Calculated properties

- B3 zinc(II) oxide, at 1.5 GPa: PET-OMAD-S (machine-learned potential) Voigt–Reuss–Hill shear modulus 37.22 GPa, modulus of elasticity (Hill average) 103.1 GPa, second-order elastic constant C11 174.7 GPa, second-order elastic constant C12 136.9 GPa, second-order elastic constant C44 58.48 GPa, Poisson's ratio (Voigt–Reuss–Hill average) 0.385; vs observed: ZnO (P63mc) at ambient pressure: shear modulus = 45.6 GPa (polycrystal, 298 K, density 5700 kg/m3, read from graph), Young's modulus = 125 GPa (polycrystal, 298 K), Poisson's ratio = 0.36 (polycrystal, 298 K)
- tetragonal Al2As2InSb (I-4m2): PET-OMat-S+D3(BJ) (machine-learned potential) Voigt–Reuss–Hill shear modulus 29.93 GPa, modulus of elasticity (Hill average) 76.98 GPa, second-order elastic constant C11 107.3 GPa, second-order elastic constant C12 26.40 GPa, second-order elastic constant C13 46.84 GPa, second-order elastic constant C33 85.45 GPa
- cubic ordered Na0.75Li0.25F (Pm-3m): GGA-PBEsol Voigt–Reuss–Hill shear modulus 35.07 GPa, modulus of elasticity (Hill average) 86.39 GPa, highest phonon frequency at q = 0 for the cell used in the calculation 336.8 cm^-1, Poisson's ratio (Voigt–Reuss–Hill average) 0.232, aggregate compressional wave velocity VP 6.056 km/s, polycrystalline transverse sound velocity 3.578 km/s
- orthorhombic As2OSi2 (Cmc2_1): PET-OMAD-S (machine-learned potential) Voigt–Reuss–Hill shear modulus 33.53 GPa, modulus of elasticity (Hill average) 74.82 GPa, Poisson's ratio (Voigt–Reuss–Hill average) 0.116, aggregate compressional wave velocity VP 4.532 km/s, polycrystalline transverse sound velocity 2.988 km/s, ΘD (elastic) 361.0 K
- NbMo5Pt2 (P-4m2): PET-OMat-S (machine-learned potential) Voigt–Reuss–Hill shear modulus 75.28 GPa, modulus of elasticity (Hill average) 204.4 GPa, second-order elastic constant C11 394.5 GPa, second-order elastic constant C12 166.0 GPa, second-order elastic constant C13 157.6 GPa, second-order elastic constant C33 400.1 GPa
- TaWC (P3m1): PET-MAD-S 1.6 (machine-learned potential) Voigt–Reuss–Hill shear modulus 129.0 GPa, modulus of elasticity (Hill average) 337.2 GPa, second-order elastic constant C11 473.5 GPa, second-order elastic constant C12 185.1 GPa, second-order elastic constant C13 203.8 GPa, second-order elastic constant C33 493.2 GPa
- TaRhCoAl (P4mm): MACE-MPA-0 (machine-learned potential) Voigt–Reuss–Hill shear modulus 84.99 GPa, modulus of elasticity (Hill average) 225.7 GPa, second-order elastic constant C11 331.2 GPa, second-order elastic constant C12 140.0 GPa, second-order elastic constant C13 177.7 GPa, second-order elastic constant C33 318.1 GPa
- ScAlN2 (R3m): GGA-PBEsol Voigt–Reuss–Hill shear modulus 56.42 GPa, modulus of elasticity (Hill average) 152.1 GPa, second-order elastic constant C11 276.8 GPa, second-order elastic constant C12 110.3 GPa, second-order elastic constant C13 98.27 GPa
- Al3PAsSb (Imm2): PET-OMAD-S (machine-learned potential) Voigt–Reuss–Hill shear modulus 32.75 GPa, modulus of elasticity (Hill average) 84.18 GPa, Poisson's ratio (Voigt–Reuss–Hill average) 0.285, Vickers hardness (empirical model) 4.945 GPa, aggregate compressional wave velocity VP 5.524 km/s, polycrystalline transverse sound velocity 3.028 km/s
- trigonal magnesium germanium nitride (P3m1), -0.75% biaxial strain in the (0001) plane: GGA-PBEsol Voigt–Reuss–Hill shear modulus 71.93 GPa, modulus of elasticity (Hill average) 185.1 GPa, second-order elastic constant C11 263.8 GPa, second-order elastic constant C12 104.2 GPa, second-order elastic constant C13 69.10 GPa
- Ga2AlN3 (I-4m2), -1% biaxial strain in the (001) plane: GGA-PBEsol Voigt–Reuss–Hill shear modulus 109.2 GPa, modulus of elasticity (Hill average) 277.4 GPa, second-order elastic constant C11 387.9 GPa, second-order elastic constant C12 58.22 GPa, second-order elastic constant C13 156.7 GPa
- TaNbC2 (P-6m2): PET-MAD-S 1.6 (machine-learned potential) Voigt–Reuss–Hill shear modulus 108.4 GPa, modulus of elasticity (Hill average) 283.5 GPa, second-order elastic constant C11 363.0 GPa, second-order elastic constant C12 258.6 GPa, second-order elastic constant C13 68.54 GPa, second-order elastic constant C33 700.3 GPa